Q: What does DFT-PBEsol give for SnPt7Al4 in Cm (middle pair) (remark: doubtful: the reference from which the result counts may be unsound)?
A: The binding energy Eb of the defect pair (negative for attraction) is 0.206 eV.

Q: What does MACE-MPA-0 (machine-learned potential) give for Hf2Zr16Zn3N3 in P-1 (far pair)?
A: The binding energy Eb of the defect pair (negative for attraction) is 0.014 eV.

Task: estimate the DFT-HSE06 result for monoclinic Ir13Ag2Ta12 in C2 (two widely spaced dopants) (remark: doubtful: it includes the strain energy of another functional's geometry).
Answer: binding energy Eb of the defect pair (negative for attraction) -0.494 eV

Q: What does DFT-HSE06 give for trigonal Zn4Hg2InCd5S12 in P3m1 (pair arrangement: intermediate) (remark: doubtful: it includes the strain energy of another functional's geometry)?
A: The binding energy Eb of the defect pair (negative for attraction) is 0.250 eV.

Task: estimate the MS-PBEl result for triclinic Hg5GaMg2Te8 in P1 (pair in the close arrangement) (remark: doubtful: it includes the strain energy of another functional's geometry).
Answer: binding energy Eb of the defect pair (negative for attraction) 0.492 eV

Q: What does DFT-HSE06 give for monoclinic W2Ir2PO9 in Cm (two widely spaced dopants) (remark: doubtful: it includes the strain energy of another functional's geometry)?
A: The binding energy Eb of the defect pair (negative for attraction) is 0.810 eV.

Task: estimate the r2SCAN+SOC result for monoclinic NiAl7Pd6Pt2La4 in C2 (pair in the close arrangement) (remark: doubtful: it includes the strain energy of another functional's geometry).
Answer: binding energy Eb of the defect pair (negative for attraction) -0.046 eV

Task: estimate the DFT-HSE06 result for triclinic Sn12Sr3P2Se13 in P1 (pair in the close arrangement) (remark: doubtful: it includes the strain energy of another functional's geometry).
Answer: binding energy Eb of the defect pair (negative for attraction) -0.268 eV

Task: estimate the TM result for Be2Cu4Sn2PS7 in Ima2 (middle pair) (remark: doubtful: it includes the strain energy of another functional's geometry).
Answer: binding energy Eb of the defect pair (negative for attraction) -0.142 eV

Task: estimate the PET-OMat-S (machine-learned potential) result for La3Co3Ni3As5P in P1 (middle pair).
Answer: binding energy Eb of the defect pair (negative for attraction) 0.134 eV

Q: What does DFT-PBEsol give for Li2Ga22Ge3 in P1 (close pair) (remark: doubtful: the cells may differ in a second way, such as a distortion that only some of them made, so their differences needn't come from the stated change)?
A: The binding energy Eb of the defect pair (negative for attraction) is -0.445 eV.

Q: What does MACE-MPA-0 (machine-learned potential) give for V4SO7 in Cm (far pair)?
A: The binding energy Eb of the defect pair (negative for attraction) is -0.584 eV.